First-principles data

At the r2SCAN-D4//ωB97X-D3(BJ) level, the reaction CF₃COOH(g) + e⁻ → CF₂C(O)OH⁺(g) + F(g) + 2e⁻ (parent molecule: trifluoroacetic acid) shows a thermochemical threshold Eth(0 K) of 13.85 eV.

At the r2SCAN-D4//ωB97X-D3(BJ) level, the gas-phase dissociative ionization e⁻ + Ir(CO)3(NO) → Ir(CO)2(NO)⁺ + CO + 2 e⁻ (remark: not checked against measurements) shows a thermochemical threshold Eth(0 K) of 10.33 eV.

According to PBE0-D3(BJ)//ωB97X-D3(BJ), the gas-phase dissociative ionization e⁻ + Ir(PF3) → Ir⁺ + PF3 + 2 e⁻ (remark: not checked against measurements; a ground state's spin is unsure) has a thermochemical threshold Eth(0 K) of 11.42 eV.

At the PBE0-D3(BJ)//ωB97X-D3(BJ) level, the electron-induced dipolar dissociation of gaseous SeH(SH) into SeH⁺ and SH⁻ (remark: not checked against measurements) shows a thermochemical threshold Eth(0 K) of 9.99 eV.

According to CCSD(T)//ωB97X-D3(BJ), ion-pair production in the gas phase (e + InCl₃(AsH₃) → AsH₃⁺ + InCl₃⁻ + e) (remark: not checked against measurements) has a thermochemical threshold Eth(0 K) of 7.86 eV.

According to r2SCAN-D4//ωB97X-D3(BJ), dissociative ionization of gaseous BH(AsH₃) by electron impact to give BH + AsH₃⁺ + 2 e⁻ (remark: not checked against measurements; a ground state's spin is unsure; a species has a lower, rearranged form; the neutral has a lower form) has a thermochemical threshold Eth(0 K) of 10.76 eV.

At the ωB97M-V//ωB97X-D3(BJ) level, the gas-phase dissociative electron attachment e⁻ + TaF4(OiPr) → TaF3(OiPr)⁻ + F (remark: not checked against measurements) shows a thermochemical threshold Eth(0 K) of 4.57 eV.

At the ωB97M-V//ωB97X-D3(BJ) level, the appearance of F⁺ from gaseous ReO₂F₃ under electron impact (co-products: ReO₂F₂ + 2 e⁻) (remark: not checked against measurements) shows a thermochemical threshold Eth(0 K) of 21.41 eV.

At the CCSD(T)//ωB97X-D3(BJ) level, the reaction LaH₂(NH₂)(g) + e⁻ → LaH(NH₂)⁺(g) + H(g) + 2e⁻ (remark: not checked against measurements) shows a thermochemical threshold Eth(0 K) of 8.10 eV.

According to r2SCAN-D4//ωB97X-D3(BJ), the O⁻ + Ir(O)H⁺ ion-pair channel of gas-phase IrO₂H under electron impact (remark: not checked against measurements) has a thermochemical threshold Eth(0 K) of 13.98 eV.

According to B2GP-PLYP-D3(BJ)//ωB97X-D3(BJ), the gas-phase electron-impact dissociative ionization Au(PF₃) + e⁻ → PF₃⁺ + Au + 2e⁻ (remark: not checked against measurements) has a thermochemical threshold Eth(0 K) of 12.05 eV.

At the ωB97M-V//ωB97X-D3(BJ) level, the gas-phase dissociative electron attachment e⁻ + SiH2(NMe3) → SiH(NMe3) + H⁻ (remark: not checked against measurements) shows a thermochemical threshold Eth(0 K) of 2.62 eV.

At the PBE0-D3(BJ)//ωB97X-D3(BJ) level, the gas-phase dissociative ionization e⁻ + BH2(OtBu) → BH2 + OtBu⁺ (rearranged) + 2 e⁻ (remark: not checked against measurements) shows a thermochemical threshold Eth(0 K) of 11.74 eV.

According to PBE0-D3(BJ)//ωB97X-D3(BJ), the gas-phase dissociative ionization e⁻ + Li(Me-amd) → Li + Me-amd⁺ (rearranged) + 2 e⁻ (Me-amd: N,N'-dimethylacetamidinato) (remark: not checked against measurements) has a thermochemical threshold Eth(0 K) of 11.75 eV.

According to B2GP-PLYP-D3(BJ)//ωB97X-D3(BJ), gas-phase negative ion formation via e⁻ + AlF₃ → AlF₂ + F⁻ (remark: not checked against measurements) has a thermochemical threshold Eth(0 K) of 3.23 eV.

At the r2SCAN-D4//ωB97X-D3(BJ) level, the gas-phase dissociative electron attachment e⁻ + SiMe(NEt2) → SiMe⁻ + NEt2 (remark: not checked against measurements) shows a thermochemical threshold Eth(0 K) of 2.72 eV.

At the r2SCAN-D4//ωB97X-D3(BJ) level, the gas-phase ion-pair formation e⁻ + Ir(EtCp)(CO)2 → Ir(EtCp)(CO)⁻ + CO⁺ + e⁻ (remark: not checked against measurements) shows a thermochemical threshold Eth(0 K) of 15.35 eV.

At the B2GP-PLYP-D3(BJ)//ωB97X-D3(BJ) level, gas-phase negative ion formation via e⁻ + NbF₄Cl → NbF₄ + Cl⁻ (remark: not checked against measurements) shows a thermochemical threshold Eth(0 K) of 0.13 eV.

According to r2SCAN-D4//ωB97X-D3(BJ), the gas-phase dissociative electron attachment e⁻ + SiFClBr2 → SiFClBr + Br⁻ (remark: not checked against measurements) has a thermochemical threshold Eth(0 K) of 0.56 eV.

At the B2GP-PLYP-D3(BJ)//ωB97X-D3(BJ) level, the gas-phase dissociative electron attachment e⁻ + TeH(SiMe3) → Te(SiMe3) + H⁻ (remark: not checked against measurements) shows a thermochemical threshold Eth(0 K) of 2.14 eV.

At the CCSD(T)//ωB97X-D3(BJ) level, the dissociative (e,2e) reaction of gas-phase Si(O)HBr leading to atomic Br and rearranged Si(O)H⁺ (remark: not checked against measurements) shows a thermochemical threshold Eth(0 K) of 9.99 eV.

According to r2SCAN-D4//ωB97X-D3(BJ), the electron-induced ion-pair dissociation of gaseous SiH₃(NC₄H₈) into the SiH₃⁻ anion and a rearranged NC₄H₈⁺ cation (ligand: pyrrolidino) (remark: not checked against measurements) has a thermochemical threshold Eth(0 K) of 7.52 eV.

At the PBE0-D3(BJ)//ωB97X-D3(BJ) level, the appearance of Cl⁺ from gaseous TaClBr₂ under electron impact (co-products: TaBr₂ + 2 e⁻) (remark: not checked against measurements; a ground state's spin is unsure) shows a thermochemical threshold Eth(0 K) of 17.70 eV.

According to r2SCAN-D4//ωB97X-D3(BJ), the gas-phase dissociative ionization e⁻ + SiF2(SMe) → SiF2 + SMe⁺ + 2 e⁻ (remark: not checked against measurements) has a thermochemical threshold Eth(0 K) of 10.99 eV.